CsCl-type NiAl Σ75 (3 -4 0)/(2 -11 10) asymmetric grain boundary (θ = 52.2°) with F solute atoms, lowest-lying configuration found, 3.25 solute atoms nm⁻² by DFT-r2SCAN (remark: not checked against measurements; the solute changed the boundary's structure; a lower structure may exist) -> avg. per-solute segregation energy (ref. ground-state site in bulk NiAl, negative = attractive) -3.49 eV